With r²SCAN, we obtain for KPd2O3 in R-3m, #166 (evaluated at temperature T = 600 K) a frequency below which heat is carried in 100 nm grains (50%) of 93 cm-1 and a frequency below which heat is carried in 100 nm grains (90%) of 279 cm-1.
Calculations on cubic Cr3B7O13Cl boracite (evaluated at temperature T = 300 K) with r2SCAN+U yield a frequency below which heat is carried in 100 nm grains (50%) of 160 cm-1 and a frequency below which heat is carried in 100 nm grains (90%) of 711 cm-1.
Calculations on K3Ni2F7 in I4/mmm, #139 (evaluated at temperature T = 300 K) with r2SCAN+U yield a frequency below which heat is carried in 100 nm grains (50%) of 84 cm-1 and a frequency below which heat is carried in 100 nm grains (90%) of 267 cm-1.
With r2SCAN+U+rVV10, we obtain for nickel(II) hexafluoroantimonate in P-1, #2 (evaluated at temperature T = 300 K) a frequency below which heat is carried in 100 nm grains (50%) of 53 cm-1 and a frequency below which heat is carried in 100 nm grains (90%) of 220 cm-1.
With r²SCAN, we obtain for α-LiSiON (evaluated at temperature T = 300 K) a frequency below which heat is carried in 100 nm grains (50%) of 152 cm-1 and a frequency below which heat is carried in 100 nm grains (90%) of 389 cm-1.
Calculations on K3SbO3 in P213, #198 (evaluated at temperature T = 300 K) with r²SCAN yield a frequency below which heat is carried in 100 nm grains (50%) of 32 cm-1 and a frequency below which heat is carried in 100 nm grains (90%) of 112 cm-1.
Calculations on CoPtF6 in P-31c (at 300 K) with r2SCAN+U yield a frequency below which heat is carried in 100 nm grains (50%) of 66 cm-1 and a frequency below which heat is carried in 100 nm grains (90%) of 177 cm-1.
Calculations on MgPTe3 in C2/m (at 300 K) with r2SCAN+rVV10 yield a frequency below which heat is carried in 100 nm grains (50%) of 36 cm-1 and a frequency below which heat is carried in 100 nm grains (90%) of 75 cm-1.
Calculations on calcium hexaaluminate in P63mc, #186 (evaluated at temperature T = 600 K) with r²SCAN yield a frequency below which heat is carried in 100 nm grains (50%) of 255 cm-1 and a frequency below which heat is carried in 100 nm grains (90%) of 563 cm-1.
With r²SCAN, we obtain for Sr3Pt2O6 in C2/c, #15 (evaluated at temperature T = 600 K) a frequency below which heat is carried in 100 nm grains (50%) of 64 cm-1 and a frequency below which heat is carried in 100 nm grains (90%) of 208 cm-1.
Calculations on Ca2Al2Se5 in P-3m1 (at 300 K) with r2SCAN+rVV10 yield a frequency below which heat is carried in 100 nm grains (50%) of 76 cm-1 and a frequency below which heat is carried in 100 nm grains (90%) of 127 cm-1.
Calculations on Cu2InGaO4 in P-3m1, #164 (evaluated at temperature T = 600 K) with r²SCAN yield a frequency below which heat is carried in 100 nm grains (50%) of 95 cm-1 and a frequency below which heat is carried in 100 nm grains (90%) of 252 cm-1.
With r2SCAN+rVV10, we obtain for Cs3SbS3 in P213 (at 300 K) a frequency below which heat is carried in 100 nm grains (50%) of 17 cm-1 and a frequency below which heat is carried in 100 nm grains (90%) of 47 cm-1.
With r²SCAN, we obtain for Sr5Ga2N4 in Cmce, #64 (evaluated at temperature T = 300 K) a frequency below which heat is carried in 100 nm grains (50%) of 54 cm-1 and a frequency below which heat is carried in 100 nm grains (90%) of 168 cm-1.
With r²SCAN, we obtain for Y2CrO6 in C2/c, #15 (evaluated at temperature T = 300 K) a frequency below which heat is carried in 100 nm grains (50%) of 82 cm-1 and a frequency below which heat is carried in 100 nm grains (90%) of 409 cm-1.
Calculations on AgCrZrS4 in Imma, #74 (evaluated at temperature T = 300 K) with r²SCAN yield a frequency below which heat is carried in 100 nm grains (50%) of 49 cm-1 and a frequency below which heat is carried in 100 nm grains (90%) of 187 cm-1.
With r²SCAN, we obtain for Ta2Ir2GaSb in I-42d, #122 (evaluated at temperature T = 300 K) a frequency below which heat is carried in 100 nm grains (50%) of 89 cm-1 and a frequency below which heat is carried in 100 nm grains (90%) of 149 cm-1.
Calculations on layered perovskite BaLa2In2O7 (evaluated at temperature T = 300 K) with r²SCAN yield a frequency below which heat is carried in 100 nm grains (50%) of 55 cm-1 and a frequency below which heat is carried in 100 nm grains (90%) of 259 cm-1.
With r2SCAN+rVV10, we obtain for WMo3Se2S6 in P-6m2, #187 (evaluated at temperature T = 600 K) a frequency below which heat is carried in 100 nm grains (50%) of 113 cm-1 and a frequency below which heat is carried in 100 nm grains (90%) of 168 cm-1.
Calculations on PrB2O4Cl in P-1, #2 (evaluated at temperature T = 600 K) with r²SCAN yield a frequency below which heat is carried in 100 nm grains (50%) of 435 cm-1 and a frequency below which heat is carried in 100 nm grains (90%) of 974 cm-1.
Calculations on YCuHfS4 in Imma, #74 (evaluated at temperature T = 300 K) with r²SCAN yield a frequency below which heat is carried in 100 nm grains (50%) of 47 cm-1 and a frequency below which heat is carried in 100 nm grains (90%) of 187 cm-1.
Calculations on Cs2Nb3O5Cl7 in C2/c (at 300 K) with r2SCAN+rVV10 yield a frequency below which heat is carried in 100 nm grains (50%) of 205 cm-1 and a frequency below which heat is carried in 100 nm grains (90%) of 727 cm-1.
Calculations on Sr3Al2MoO9 in P-3m1, #164 (evaluated at temperature T = 300 K) with r²SCAN yield a frequency below which heat is carried in 100 nm grains (50%) of 148 cm-1 and a frequency below which heat is carried in 100 nm grains (90%) of 375 cm-1.
With r2SCAN+U, we obtain for rhombohedral iron(III) fluoride in R-3c, #167 (evaluated at temperature T = 600 K) a frequency below which heat is carried in 100 nm grains (50%) of 93 cm-1 and a frequency below which heat is carried in 100 nm grains (90%) of 342 cm-1.